Calculated properties

At the LAK on r²SCAN geometries level, an O atom (bonded to 3 Ga; 2.50 Å from the defect) at an O vacancy holding two H (charge +2; as one H on metal and a hydroxyl; the missing O was bonded to 2 In and 2 Ga; nearest metals Ga at 1.8 Å, Ga at 1.9 Å, In at 2.7 Å, In at 3.2 Å and Ga at 3.5 Å) in In-Ga-O in the amorphous phase (In:Ga at. ratio 2:1) (remark: such values missed their lab check; a learned potential made the glass; includes a lasting rearrangement of the glass) shows a ¹⁷O C_Q of 4.53 MHz. According to binary-encounter-Bethe (BEB) theory on G0W0 levels//ωB97X-D3(BJ), gaseous ZrF4(py) (name: tetrafluoro(pyridine)zirconium) (remark: not checked against measurements) has a total EI cross section (100 eV) of 20.7 Å², a total EI cross section (200 eV) of 17.8 Å², a total EI cross section (500 eV) of 11.1 Å² and a total EI cross section (1000 eV) of 6.92 Å². At the PBEsol ΔSCF on HSE06 geometries level, an Al atom (bonded to 4 O at 1.73 to 1.86 Å; 1.9 Å from the defect's centre; 0.2 Å into the amorphous InGa3Zn2O8 from the interface) at N on O's site with added H (charge +4; spin moment 2 μB; 0.4 Å into the amorphous InGa3Zn2O8 from the interface) in a stack of Al<sub>2</sub>O<sub>3</sub> on InGa<sub>3</sub>Zn<sub>2</sub>O<sub>8</sub> (both amorphous) (remark: atoms' shifts narrowly missed their lab check; one small model of the interface; the mean of any spin-split line; includes a wider rearrangement of the stack; an unsure alignment; the frozen core made Al's shifts 12% off in test molecules) shows a defect-induced shift in the Al 2p binding energy of the same atom of 0.22 eV. At the DD-RSH-CAM level, Ti on Mg's site in Mg3CdTe4 in P-43m (an ordered alloy) (remark: this method missed its lab check) shows a maximum stable charge state of 1 e and a lowest stable defect charge state of 0.00 e. At the PBEsol ΔSCF on r²SCAN+rVV10 geometries level, a surface Ti atom (bonded to 5 N, and to I of the adsorbate; 0.1 Å below the adsorbate-free surface's top heavy atom) beside intact adsorbed HI on pristine TiN(100) (adsorption density 0.86 nm⁻²) (remark: its lab check passed, but had no case like this; at best metastable, as a reacted form is lower) shows a Ti 2p3/2 BE shift from the substrate signal of 0.04 eV. According to DD-r²SCAN, an Al interstitial (Al<sub>i</sub>) in α-Al<sub>2</sub>O<sub>3</sub> in R-3c, no. 167 (overall spin moment 1 μB when the defect charge is 0, 0 μB when it is -1, metastable arrangement when it is -1) (remark: such values missed their lab check) has an E<sub>abs</sub> for electron photoemission to the conduction band from q = -1 (vertical) of 3.13 eV and a vertical optical emission energy, defect to valence band, charge -1 before capture of 7.01 eV. At the HSE06 hybrid DFT level, a Ti–vacancy defect pair (Ti<sub>Si</sub>–V<sub>N</sub>) in β-Si<sub>3</sub>N<sub>4</sub> (3-coordinate N site, mean N–Si bond length 1.74 Å, spin-only moments 0 μB (charge -1) and 1 μB (charge -2), charge -1 in a higher-lying local minimum) (remark: such barriers missed their lab check, and real ones can be far lower) shows a classical electron capture barrier at charge -1 from the configuration coordinate diagram of 0.91 eV and a Marcus barrier for conduction-band electron capture by the -1 charge state of 0.81 eV. According to r²SCAN+rVV10, the reaction C3H8(g) → CH(CH3)2* + H* (dissociative adsorption; CH(CH3)2 goes to the Al atom and H to the N atom) at two top atoms that face each other across a trough (bare Al and bare N) on clean AlN(10-10) surface (1.23 nm² supercell) has a ZPE correction to the activation energy relative to the adsorbed state of -0.13 eV, a ZPE correction to the TS energy (relative to separated reactants) of -0.12 eV, a zero-point correction to the adsorption energy of the unreacted molecule of 0.02 eV and a ZPE(product) − ZPE(separated reactants) of -0.01 eV. At the r²SCAN on HSE06 geometries level, a substitutional Hg dopant (Hg<sub>C</sub>) in cubic diamond (C) (charge 0, spin 1, about C2v symmetry, nucleus: C with 4 C at 1.52 to 1.55 Å, 2.28 Å from the atom with the most spin, mean of 6 alike) shows a Voronoi spin population of the atom of 0.035 electrons. According to harmonic transition-state theory on optB88-vdW//rev-vdW-DF2, the reaction CCF* → CF* + C* on Ir(100) (remark: the same calculation in rev-vdW-DF2 missed its lab check on barriers) has a lg(k<sub>fwd</sub>/s⁻¹) at 200 °C of 2.3, a lg(k<sub>fwd</sub>/s⁻¹) at 300 °C of 4.2, a lg(k<sub>fwd</sub>/s⁻¹) at 400 °C of 5.5 and a log10 of the reverse rate constant in s⁻¹ at 300 °C, per site at unit coverages of -2.5. According to r2SCAN meta-GGA, a hydroxyl's O at interstitial H (charge +1) in amorphous In-Ga-Zn-O (In:Ga:Zn = 4:1:1) (remark: such values missed their lab check; a learned potential made the glass; some sites aren't minima in HSE06; some sites include a lasting rearrangement of the glass) has a mean magnitude of the ¹⁷O quadrupolar coupling constant C_Q over 30 sites of 5.00 MHz, a lowest absolute value of C_Q(¹⁷O) across 30 sites of 2.88 MHz, an unsigned ¹⁷O QCC (C_Q), max. over 30 sites of 6.75 MHz, a 1σ variation over 30 sites in the unsigned ¹⁷O NMR quadrupolar coupling C_Q of 1.02 MHz, a size of the quadrupole coupling C_Q of ¹⁷O, mean over the 4 sites where it's bonded to 2 In of 5.28 MHz and a mean absolute nuclear quadrupole coupling constant C_Q of oxygen-17 across the 4 sites bonded to 2 indium and 1 gallium neighbours of 5.14 MHz. According to DD-PBE0 on HSE06 geometries, a N–Y defect pair (N<sub>O</sub>–Y<sub>Hf</sub>) in baddeleyite-type HfO<sub>2</sub> (charge -1, spin 1/2, on the O site with 4 Hf at a mean 2.20 Å, about C1 symmetry, nucleus: N with 3 Hf at 2.15 to 2.22 Å and 1 Y at 2.45 Å, part of the defect and with the most spin) (remark: this charge is never the stable one) has an isotropic ¹⁴N hfcc of 16.5 MHz, a dipolar hyperfine coupling T of ¹⁴N (A∥ = A<sub>iso</sub> + 2T) of 36.2 MHz, a ¹⁴N nuclear quadrupole coupling constant of 6.10 MHz and a Voronoi spin population of the atom of 0.810 electrons.